Simulation summary

Within transition-state theory on optB88-vdW//r2SCAN+rVV10 (no better than guessing on published processes), the initial uptake of tricarbonyl(trimethylenemethane)ruthenium after the inhibitor aniline (100 Pa; a layer with a one-molecule gap in each cell wherever it stays) on bare Ru(0001) versus α-cristobalite SiO2(101) with 4.9 Si-H per nm² (precursor at 10 Pa) (remark: r2SCAN+rVV10 missed its lab check on sticking probabilities; first steps on ideal surfaces, not a film's selectivity; this approach missed its lab check on selectivity; uptake on H-terminated cristobalite may be too high; uptake on Ru(0001) may be too high) is found to have a log10 of the uptake rate on Ru(0001) over that on H-terminated cristobalite (150 °C) of 18.9, a log10 of the uptake rate on Ru(0001) over that on H-terminated cristobalite (250 °C) of 15.9 and a log10 of the uptake rate on Ru(0001) over that on H-terminated cristobalite (350 °C) of 13.8.